Relaxed structures from a DFT study of Zn on Hf's site near the interface of amorphous HfO2 on amorphous In3GaZn2O8

They can include metastable forms and reference structures, such as a clean host or a free molecule. Learned potentials proposed many of the starting structures, and made any amorphous part.

A periodic cell (Ga10Hf39In30O160Zn21, charge +3, net moment 1 μB), relaxed in r2SCAN:
260
Lattice="11 0 0 0 11 0 0 0 26.6804" pbc="T T T"
O 7.954 0.955 0.036
In 1.685 9.35 0.223
O 4.381 5.813 0.343
O 5.472 0.089 0.683
Ga 0.876 4.104 0.704
O 3.442 8.346 0.662
O 10.519 5.423 0.904
In 9.688 1.844 0.973
Zn 5.011 1.968 0.993
O 0.354 7.863 1.129
O 7.014 5.371 1.473
Zn 6.924 7.43 1.497
O 7.525 9.571 1.541
O 8.852 7.358 1.64
In 9.704 9.4 1.8
O 0.616 2.657 1.924
O 1.952 5.098 1.941
In 4.798 9.514 1.932
O 0.717 10.269 1.945
In 1.918 0.998 1.984
Zn 7.159 0.462 2.058
In 3.655 6.553 2.092
O 3.612 2.207 2.388
In 8.905 5.246 2.357
Ga 0.724 6.489 2.376
O 9.169 0.408 2.469
O 6.415 2.305 2.514
Zn 5.934 4.144 2.456
O 9.153 3.191 2.788
O 5.373 7.655 2.775
O 3.16 10.459 2.942
Zn 3.037 3.845 3.248
O 2.11 7.38 3.26
O 4.612 5.057 3.465
O 5.836 10.726 3.461
O 10.511 5.943 3.654
In 1.558 9.29 3.712
Zn 4.316 0.912 3.799
O 10.27 9.107 3.904
Zn 7.73 2.381 3.957
In 0.031 3.382 3.976
O 0.69 1.277 4.259
O 7.891 5.61 4.275
In 9.937 0.138 4.515
In 5.764 6.58 4.654
In 9.247 7.391 4.668
O 1.887 3.982 4.755
O 7.275 8.067 4.926
O 8.007 0.705 4.981
In 6.648 9.952 5.267
O 3.519 1.375 5.447
O 7.094 3.094 5.723
O 9.852 3.65 5.65
O 3.853 6.94 5.66
Ga 8.187 4.611 5.836
O 1.868 9.345 5.762
In 1.559 1.117 6.213
In 2.647 5.287 6.171
O 4.753 9.745 6.27
O 6.255 5.449 6.388
O 10.66 0.031 6.516
O 9.943 7.906 6.55
Ga 3.376 8.501 6.517
Ga 4.28 0.443 6.857
Zn 5.561 3.604 6.852
In 7.657 1.396 7.018
Zn 0.333 9.169 6.976
O 7.408 10.339 7.191
O 5.567 1.64 7.39
O 8.82 5.306 7.439
O 3.902 4.258 7.472
O 1.098 5.479 7.496
In 10.615 3.957 7.688
O 2.773 0.303 7.878
O 0.888 2.239 7.909
Ga 9.177 7.041 7.939
O 9.118 2.33 8.089
Zn 6.402 6.051 8.2
O 2.871 8.091 8.249
In 10.36 0.574 8.562
O 7.562 7.531 8.739
O 6.355 4.08 8.8
O 0.535 9.752 8.86
Zn 1.507 6.719 8.979
In 7.044 9.634 9.083
Zn 2.156 1.929 9.345
O 10.453 6.997 9.274
Zn 5.429 1.293 9.416
In 2.682 9.796 9.505
O 7.305 1.194 9.647
In 4.352 4.458 9.597
O 5.008 10.366 9.583
O 9.075 10.01 9.702
In 8.039 3.354 9.754
O 10.069 4.235 9.797
O 5.296 6.426 9.833
O 4.008 2.44 9.864
O 2.671 5.625 10.241
Ga 10.539 8.781 10.239
O 10.446 1.179 10.522
O 2.34 0.448 10.729
O 1.368 7.991 10.709
Ga 9.827 5.889 10.789
In 7.024 7.043 11.034
In 3.759 7.196 11.099
In 8.523 0.532 11.218
O 1.677 2.94 11.197
O 8.028 5.237 11.19
O 6.699 9.094 11.182
O 9.19 7.641 11.306
In 10.622 3.014 11.585
O 3.58 9.157 11.585
Ga 5.185 10.117 11.563
Zn 0.774 0.353 11.81
O 8.506 2.656 11.753
In 3.593 1.908 11.912
O 4.083 4.064 12.086
In 2.047 4.764 12.127
O 10.823 9.666 12.076
O 5.476 0.89 12.211
O 10.881 5.199 12.196
O 5.388 6.76 12.536
In 1.317 8.29 12.794
Zn 8.06 4.154 12.911
In 9.133 8.759 13.08
O 8.166 10.719 13.072
O 10.847 1.498 13.151
O 2.582 6.569 13.214
Ga 5.003 5.099 13.265
O 2.666 0.97 13.567
O 5.241 9.864 13.674
O 6.411 4.086 13.812
O 10.684 7.434 13.875
O 1.245 3.87 13.983
O 7.711 7.658 14.028
Zn 5.861 8.04 13.98
Hf 6.35 0.457 14.23
Zn 3.411 10.305 14.341
O 9.261 4.391 14.434
Hf 10.974 5.518 14.408
Zn 9.71 0.64 14.52
Hf 1.26 1.938 14.654
O 2.192 8.771 14.677
O 4.326 5.305 15.006
O 5.16 1.938 15.098
Hf 3.107 6.977 15.344
O 0.434 0.031 15.411
O 8.057 0.471 15.401
O 10.321 2.459 15.581
Zn 8.286 6.773 15.574
O 4.855 7.995 15.643
Hf 5.782 3.888 15.776
O 1.462 5.896 15.858
O 5.837 10.788 16.188
O 2.402 2.354 16.269
O 9.943 5.942 16.253
O 3.08 10.726 16.271
O 7.408 2.784 16.434
O 7.048 5.379 16.377
Hf 9.12 3.921 16.537
Hf 1.332 9.742 16.67
Hf 4.313 1.202 16.876
O 7.596 7.935 17.043
Hf 5.765 8.944 17.184
Hf 7.75 0.906 17.328
O 4.617 3.404 17.349
O 2.464 7.847 17.281
O 10.761 8.297 17.354
O 0.087 4.088 17.588
Hf 0.619 6.434 17.676
O 9.438 10.689 17.679
Hf 1.985 3.317 17.944
O 9.252 2.108 18.189
O 8.574 4.67 18.313
Hf 7.023 6.06 18.346
Hf 9.009 8.808 18.339
O 5.912 1.268 18.355
O 5.256 7.378 18.385
O 4.444 9.903 18.498
O 7.183 10.005 18.505
O 1.258 10.666 18.463
O 3.356 1.884 18.725
O 2.141 5.196 18.719
O 0.867 2.119 19.137
Hf 10.453 0.559 19.239
O 5.926 4.851 19.348
Hf 3.545 8.137 19.334
Hf 5.226 3.028 19.446
Hf 10.038 3.679 19.471
O 10.637 5.867 19.515
O 8.29 7.197 19.506
O 1.426 7.71 19.714
O 9.991 9.472 19.986
Hf 5.88 10.647 20.03
Hf 2.463 0.639 20.089
O 6.78 2.461 20.544
O 3.568 6.586 20.648
O 9.794 1.939 20.715
Hf 1.488 5.782 20.653
O 2.686 9.67 20.711
O 4.48 0.96 20.78
O 8.727 4.484 20.808
O 5.076 8.982 20.861
O 0.605 0.162 21.006
O 0.492 3.982 21.032
O 4.232 3.67 21.131
Hf 9.252 6.357 21.154
Hf 0.662 9.058 21.19
O 7.349 10.66 21.332
O 2.28 1.892 21.704
O 0.059 6.991 21.891
Hf 7.474 3.466 22.039
Hf 0.319 2.123 22.081
O 7.993 7.632 22.122
Hf 4.367 5.47 22.18
O 6.386 5.176 22.397
O 2.235 5.643 22.552
Hf 3.897 9.048 22.561
Hf 4.121 2.167 22.686
Hf 8.12 9.554 22.688
O 4.425 0.023 22.831
O 1.93 8.558 22.813
O 10.126 9.436 22.812
O 8.83 5.377 23.14
O 4.795 7.317 23.212
O 6.16 2.357 23.325
O 8.828 2.608 23.383
O 4.019 4.072 23.644
O 0.5 0.684 23.725
O 0.435 3.246 23.799
Hf 7.22 6.591 23.788
Hf 1.339 6.879 23.835
O 7.112 8.68 24.284
O 8.439 10.933 24.327
O 3.124 1.715 24.412
Hf 9.756 4.178 24.545
O 3.851 9.267 24.686
Hf 10.41 10.269 24.699
Hf 7.432 1.823 24.818
O 10.911 5.918 24.912
O 5.73 5.846 25.009
O 2.815 6.386 25.074
O 5.929 0.286 25.187
O 0.537 8.54 25.226
Zn 3.948 0.134 25.253
Hf 1.225 1.857 25.252
O 8.339 6.367 25.532
Hf 4.487 7.498 25.541
O 8.097 3.56 25.618
Hf 3.911 4.409 25.61
Hf 7.242 9.882 26.072
O 10.881 0.529 26.231
O 10.652 3.114 26.205
O 2.229 3.518 26.245
O 9.241 9.155 26.216
O 5.377 3.196 26.277
Zn 6.817 4.835 26.318
Hf 10.014 7.129 26.334
O 2.439 0.37 26.596
O 6.01 8.344 26.67

A periodic cell (Ga10Hf39In30O160Zn21, charge +4), relaxed in r2SCAN:
260
Lattice="11 0 0 0 11 0 0 0 26.6804" pbc="T T T"
O 5.107 3.256 0.06
In 1.712 9.502 0.229
O 4.323 5.884 0.328
Zn 4.422 1.544 0.635
Ga 0.827 4.071 0.704
O 3.411 8.387 0.717
O 10.468 5.385 0.853
O 5.596 10.979 0.86
In 9.588 1.905 1.067
O 0.34 7.886 1.129
O 6.941 5.315 1.438
Zn 6.895 7.434 1.484
O 8.833 7.335 1.624
O 7.541 9.553 1.575
In 9.71 9.398 1.803
Zn 5.683 3.856 1.949
O 1.909 5.062 1.946
O 0.513 2.686 1.964
O 0.759 10.27 2.028
Zn 7.096 0.373 2.131
In 3.644 6.511 2.126
In 4.73 9.499 2.077
In 8.815 5.246 2.332
Ga 0.704 6.481 2.334
In 1.778 1.041 2.416
O 3.509 2.192 2.39
O 9.144 0.399 2.505
O 6.283 2.107 2.709
O 9.051 3.201 2.811
O 5.364 7.611 2.786
O 3.147 10.472 3.115
Zn 3.029 3.852 3.304
O 4.657 4.947 3.324
O 2.091 7.308 3.285
O 10.508 5.872 3.615
O 5.834 10.606 3.616
Zn 4.545 1.086 3.723
In 1.589 9.201 3.805
O 10.288 9.091 3.922
Zn 7.654 2.381 4.013
In 10.952 3.55 3.983
O 0.637 1.361 4.28
O 7.925 5.602 4.279
In 9.935 0.123 4.564
In 5.794 6.45 4.594
In 9.245 7.369 4.668
O 1.87 3.889 4.843
O 8.018 0.678 5.031
O 7.266 7.997 4.967
O 3.569 1.391 5.374
In 6.663 9.869 5.379
O 9.831 3.703 5.703
O 3.897 6.842 5.717
O 7.113 3.06 5.78
Ga 8.13 4.631 5.876
O 1.903 9.113 5.856
In 1.601 1.385 6.189
In 2.65 5.232 6.244
O 6.276 5.397 6.367
O 4.768 9.682 6.404
O 10.775 0.093 6.529
O 9.922 7.957 6.542
Ga 3.444 8.386 6.613
Ga 4.266 0.423 6.782
Zn 5.534 3.546 6.865
Zn 0.336 9.2 6.977
In 7.677 1.378 7.055
O 7.484 10.316 7.252
O 5.574 1.564 7.401
O 3.857 4.146 7.514
O 8.776 5.354 7.481
O 1.058 5.555 7.499
In 10.574 4.026 7.719
O 2.751 0.403 7.809
O 0.895 2.352 7.933
Ga 9.141 7.109 7.926
O 9.137 2.315 8.146
Zn 6.486 6.019 8.158
O 3.005 8.061 8.438
In 10.434 0.606 8.584
O 6.371 4.029 8.794
O 7.55 7.575 8.763
O 0.575 9.75 8.879
Zn 1.403 6.698 9.025
In 7.064 9.683 9.144
O 10.406 7.041 9.27
Zn 5.427 1.29 9.408
Zn 2.15 2.063 9.371
In 2.7 9.956 9.405
In 4.386 4.436 9.589
O 4.943 10.379 9.614
O 7.301 1.157 9.694
O 9.121 10.06 9.745
In 8.046 3.369 9.778
O 10.064 4.275 9.819
O 5.372 6.373 9.761
O 4.021 2.432 9.903
O 2.693 5.635 10.19
Ga 10.551 8.816 10.275
O 10.527 1.221 10.568
In 3.783 7.362 10.639
O 2.315 0.522 10.693
O 1.279 7.853 10.737
Ga 9.812 5.944 10.802
In 7.008 7.074 11.079
O 1.677 2.995 11.205
O 8.022 5.279 11.188
O 6.62 9.109 11.176
In 8.589 0.578 11.254
O 9.185 7.701 11.327
In 10.634 3.091 11.637
O 3.466 9.151 11.559
Ga 5.101 10.126 11.593
O 8.524 2.698 11.768
Zn 0.862 0.442 11.919
In 3.595 1.967 11.955
O 4.071 4.095 12.073
In 2.063 4.846 12.094
O 10.92 9.706 12.071
O 5.429 0.899 12.229
O 10.891 5.263 12.18
O 5.251 6.824 12.451
In 1.388 8.309 12.796
Zn 8.09 4.235 12.919
In 9.167 8.796 13.119
O 8.149 10.715 13.065
O 10.759 1.475 13.161
Ga 5.001 5.163 13.217
O 2.266 6.463 13.448
O 2.486 0.919 13.457
O 5.172 9.866 13.644
O 6.407 4.137 13.754
O 1.183 3.846 13.933
O 10.686 7.542 13.926
Zn 5.816 8.036 13.939
O 7.677 7.65 13.955
Hf 6.332 0.433 14.224
Zn 3.356 10.349 14.343
O 9.272 4.597 14.398
Hf 0.078 5.623 14.399
Zn 9.693 0.668 14.626
Hf 1.164 1.983 14.721
O 2.236 8.765 14.702
O 5.169 1.944 15.046
O 4.336 5.315 14.97
O 8.028 0.389 15.422
Hf 3.108 6.955 15.388
O 0.426 10.954 15.375
Zn 8.302 6.741 15.495
O 10.334 2.389 15.605
O 4.875 7.979 15.636
Hf 5.811 3.91 15.727
O 1.507 5.829 15.953
O 5.782 10.772 16.147
O 2.429 2.394 16.217
O 7.469 2.796 16.349
O 7.022 5.419 16.334
O 9.992 5.973 16.267
O 3.058 10.78 16.257
Hf 9.214 3.905 16.422
Hf 1.333 9.739 16.666
Hf 4.327 1.229 16.841
O 7.627 7.941 17.002
Hf 5.785 8.936 17.16
Hf 7.776 0.935 17.337
O 4.661 3.4 17.309
O 2.486 7.847 17.303
O 10.788 8.316 17.359
O 0.093 4.061 17.567
Hf 0.632 6.456 17.705
O 9.465 10.704 17.666
Hf 1.99 3.328 17.917
O 9.221 2.095 18.247
O 8.607 4.662 18.233
O 5.934 1.28 18.321
Hf 7.059 6.071 18.292
Hf 9.02 8.823 18.311
O 5.289 7.375 18.383
O 4.464 9.889 18.486
O 7.199 10.02 18.479
O 1.275 10.675 18.462
O 3.356 1.894 18.679
O 2.153 5.17 18.743
O 0.879 2.129 19.123
Hf 10.466 0.556 19.247
O 5.975 4.83 19.279
Hf 3.564 8.134 19.327
Hf 5.226 3.018 19.418
Hf 10.052 3.666 19.448
O 10.648 5.849 19.498
O 8.326 7.197 19.47
O 1.435 7.692 19.708
O 9.993 9.481 19.98
Hf 5.886 10.646 20.008
Hf 2.487 0.654 20.075
O 6.807 2.524 20.518
O 4.533 1.022 20.72
O 9.819 1.934 20.714
O 8.706 4.494 20.736
Hf 1.499 5.767 20.664
O 3.584 6.596 20.666
O 2.707 9.674 20.691
O 5.09 8.999 20.868
O 0.634 0.163 21.004
O 0.473 3.985 21.041
O 4.261 3.704 21.118
Hf 9.261 6.351 21.132
Hf 0.681 9.057 21.174
O 7.343 10.68 21.331
O 2.301 1.909 21.692
O 0.067 6.962 21.876
Hf 0.325 2.124 22.09
Hf 7.503 3.523 22.054
O 8.018 7.63 22.099
Hf 4.357 5.488 22.215
O 6.378 5.213 22.368
Hf 4.179 2.176 22.616
O 2.24 5.614 22.556
Hf 3.899 9.062 22.551
Hf 8.166 9.559 22.654
O 1.943 8.527 22.785
O 10.19 9.396 22.791
O 4.273 0.026 22.929
O 8.79 5.324 23.114
O 4.841 7.336 23.23
O 6.203 2.363 23.268
O 8.901 2.6 23.311
O 0.506 0.698 23.724
O 4.062 4.044 23.666
O 0.471 3.242 23.821
Hf 7.178 6.635 23.757
Hf 1.323 6.862 23.836
O 7.148 8.718 24.236
O 8.557 10.924 24.266
O 3.198 1.812 24.425
Hf 9.762 4.134 24.529
Hf 7.505 1.708 24.727
O 3.748 9.213 24.724
Hf 10.472 10.204 24.678
Zn 4.005 0.101 24.902
O 10.88 5.89 24.887
O 5.707 5.809 25.013
O 2.81 6.345 25.048
O 6.015 0.311 25.105
O 0.55 8.463 25.222
Hf 1.28 1.829 25.259
O 8.038 3.521 25.541
O 8.32 6.396 25.492
Hf 3.877 4.43 25.638
Hf 4.456 7.497 25.595
Hf 7.195 9.918 26.08
O 0.281 0.265 26.238
O 10.609 2.947 26.193
O 2.157 3.555 26.211
Zn 6.966 4.952 26.247
O 9.252 9.168 26.212
Hf 10.021 7.143 26.317
O 2.834 0.464 26.58
O 6.033 8.308 26.612
O 8.053 0.928 26.658

A periodic cell (Ga10Hf39In30O160Zn21), relaxed in r2SCAN:
260
Lattice="11 0 0 0 11 0 0 0 26.6804" pbc="T T T"
O 5.105 3.283 0.071
O 2.642 0.687 0.216
In 1.707 9.538 0.239
O 4.319 5.924 0.327
Zn 4.377 1.595 0.663
Ga 0.837 4.077 0.697
O 3.397 8.422 0.737
O 5.517 0.004 0.829
O 10.468 5.375 0.846
In 9.575 1.943 1.084
O 0.354 7.883 1.119
O 6.945 5.314 1.434
Zn 6.886 7.434 1.465
O 7.535 9.592 1.549
O 8.836 7.342 1.619
In 9.692 9.406 1.801
O 1.917 5.091 1.938
O 0.521 2.719 1.979
Zn 5.676 3.876 1.964
Zn 7.071 0.415 2.088
In 3.643 6.55 2.122
In 4.731 9.537 2.085
O 0.731 10.262 2.057
In 1.819 1.054 2.287
In 8.818 5.266 2.329
Ga 0.711 6.498 2.34
O 9.162 0.42 2.499
O 3.54 2.254 2.472
O 6.311 2.144 2.679
O 9.056 3.223 2.812
O 5.365 7.645 2.785
O 3.143 10.494 3.131
Zn 3.028 3.898 3.33
O 4.658 4.996 3.329
O 2.09 7.334 3.297
O 10.514 5.888 3.614
O 5.832 10.648 3.62
Zn 4.512 1.09 3.756
In 1.579 9.236 3.8
O 10.266 9.095 3.931
Zn 7.653 2.385 4.005
In 10.961 3.542 3.986
O 0.662 1.367 4.266
O 7.929 5.622 4.273
In 9.951 0.147 4.533
In 5.791 6.474 4.599
In 9.239 7.375 4.671
O 1.861 3.932 4.851
O 7.264 8.023 4.948
O 8.033 0.685 5.024
O 3.567 1.399 5.419
In 6.669 9.895 5.367
O 9.819 3.711 5.687
O 3.885 6.86 5.725
O 7.087 3.068 5.754
Ga 8.105 4.636 5.871
O 1.889 9.123 5.854
In 1.593 1.363 6.191
In 2.635 5.251 6.269
O 6.285 5.43 6.354
O 4.767 9.685 6.398
O 10.763 0.087 6.517
O 9.906 7.956 6.551
Ga 3.432 8.403 6.617
Ga 4.262 0.419 6.819
Zn 5.511 3.553 6.876
In 7.654 1.395 7.03
Zn 0.322 9.198 6.979
O 7.49 10.323 7.244
O 5.572 1.552 7.417
O 3.834 4.168 7.529
O 8.775 5.35 7.474
O 1.02 5.568 7.484
In 10.563 4.025 7.708
O 2.731 0.374 7.818
O 0.883 2.345 7.926
Ga 9.127 7.102 7.936
O 9.115 2.323 8.116
Zn 6.459 6.019 8.15
O 2.996 8.075 8.434
In 10.39 0.597 8.569
O 6.365 4.032 8.8
O 7.529 7.575 8.753
O 0.55 9.748 8.878
Zn 1.404 6.708 9.012
In 7.044 9.684 9.133
O 10.385 7.035 9.28
Zn 5.421 1.298 9.424
Zn 2.119 2.057 9.388
In 2.673 9.952 9.439
In 4.369 4.434 9.59
O 4.937 10.384 9.607
O 7.296 1.156 9.703
O 9.098 10.034 9.739
In 8.04 3.345 9.778
O 10.05 4.26 9.817
O 5.345 6.378 9.76
O 4.004 2.433 9.905
O 2.686 5.635 10.194
Ga 10.531 8.794 10.279
O 10.471 1.231 10.527
O 2.298 0.519 10.722
In 3.759 7.358 10.664
O 1.284 7.886 10.747
Ga 9.793 5.927 10.796
In 6.992 7.058 11.059
O 1.659 3.011 11.185
O 8 5.261 11.176
O 6.593 9.082 11.155
In 8.579 0.565 11.259
O 9.151 7.675 11.339
In 10.622 3.061 11.649
O 3.478 9.158 11.567
Ga 5.106 10.128 11.59
O 8.504 2.69 11.78
Zn 0.786 0.388 11.877
In 3.563 1.946 11.955
O 4.056 4.084 12.082
In 2.047 4.848 12.087
O 10.84 9.687 12.073
O 5.422 0.897 12.226
O 10.871 5.258 12.177
O 5.241 6.814 12.456
In 1.363 8.324 12.799
Zn 8.09 4.234 12.923
O 8.064 10.677 13.029
In 9.13 8.79 13.121
O 10.782 1.486 13.163
Ga 4.981 5.152 13.224
O 2.262 6.472 13.438
O 2.57 0.966 13.539
O 5.179 9.853 13.646
O 6.407 4.157 13.758
O 1.199 3.875 13.925
O 10.676 7.549 13.928
Zn 5.809 8.025 13.944
O 7.667 7.638 13.983
Hf 6.35 0.417 14.211
O 9.268 4.607 14.4
Hf 0.069 5.63 14.393
Zn 3.369 10.363 14.355
Zn 9.763 0.697 14.703
Hf 1.173 2.015 14.698
O 2.249 8.767 14.693
O 4.327 5.31 14.975
O 5.206 1.945 15.052
O 8.058 0.413 15.398
Hf 3.104 6.956 15.384
O 0.465 10.93 15.376
Zn 8.301 6.722 15.518
O 4.874 7.973 15.647
O 10.412 2.406 15.678
Hf 5.831 3.909 15.735
O 1.512 5.818 15.948
O 5.812 10.762 16.146
O 2.461 2.415 16.204
O 7.498 2.806 16.341
O 10.013 5.975 16.261
O 3.086 10.763 16.287
Hf 9.258 3.894 16.42
O 6.985 5.443 16.354
Hf 1.357 9.734 16.671
Hf 4.339 1.238 16.827
O 7.639 7.947 17.008
Hf 5.797 8.93 17.169
Hf 7.786 0.934 17.323
O 4.692 3.408 17.317
O 2.487 7.832 17.293
O 10.793 8.304 17.375
O 0.103 4.098 17.609
Hf 0.634 6.438 17.706
O 9.47 10.694 17.655
Hf 1.989 3.328 17.902
O 8.612 4.643 18.221
O 5.944 1.282 18.3
O 9.215 2.074 18.274
Hf 7.07 6.028 18.326
Hf 9.023 8.817 18.316
O 5.299 7.37 18.389
O 4.479 9.881 18.494
O 7.204 10.024 18.493
O 1.277 10.669 18.466
O 3.346 1.899 18.644
O 2.178 5.165 18.746
O 0.883 2.127 19.116
Hf 10.472 0.557 19.242
O 5.968 4.828 19.323
Hf 5.236 3 19.441
Hf 3.603 8.12 19.361
Hf 10.038 3.665 19.452
O 10.66 5.86 19.517
O 8.336 7.192 19.481
O 1.467 7.689 19.719
O 10.001 9.483 19.977
Hf 5.87 10.659 20.015
Hf 2.498 0.669 20.063
O 6.826 2.496 20.523
O 4.531 1.07 20.643
O 9.832 1.929 20.723
Hf 1.515 5.755 20.664
O 3.607 6.571 20.683
O 2.717 9.688 20.691
O 8.714 4.503 20.751
O 5.082 8.979 20.855
O 0.643 0.163 21
O 0.484 3.98 21.041
Hf 9.276 6.348 21.147
O 4.281 3.687 21.154
Hf 0.7 9.06 21.16
O 7.334 10.656 21.334
O 2.312 1.898 21.702
O 0.086 6.952 21.887
Hf 7.49 3.506 22.039
Hf 0.333 2.121 22.103
O 8.014 7.619 22.098
Hf 4.365 5.456 22.247
O 6.388 5.212 22.38
Hf 4.178 2.103 22.648
O 2.246 5.604 22.558
Hf 3.897 9.1 22.563
Hf 8.175 9.546 22.65
O 1.935 8.543 22.786
O 10.199 9.372 22.751
O 4.348 10.987 22.875
O 8.812 5.334 23.135
O 6.219 2.367 23.292
O 8.924 2.601 23.287
O 4.845 7.366 23.266
O 0.51 0.697 23.726
O 4.056 4.011 23.686
O 0.494 3.235 23.825
Hf 7.192 6.625 23.778
Hf 1.323 6.863 23.831
O 7.198 8.702 24.245
O 8.622 10.921 24.234
O 3.199 1.685 24.462
Hf 9.794 4.119 24.524
Hf 10.501 10.172 24.639
Hf 7.56 1.693 24.708
O 3.667 9.226 24.793
Zn 4.236 0.063 24.911
O 10.898 5.868 24.893
O 6.144 0.263 25.035
O 5.715 5.799 25.011
O 2.815 6.337 25.036
O 0.533 8.412 25.201
Hf 1.347 1.78 25.293
O 8.069 3.515 25.541
O 8.326 6.396 25.513
Hf 3.884 4.454 25.637
Hf 4.444 7.519 25.581
Hf 7.233 9.902 26.091
O 0.312 0.164 26.203
O 10.631 2.911 26.199
O 2.159 3.58 26.194
Zn 6.969 4.93 26.244
O 9.269 9.159 26.201
Hf 10.033 7.137 26.316
O 6.035 8.308 26.592
O 8.083 0.937 26.651
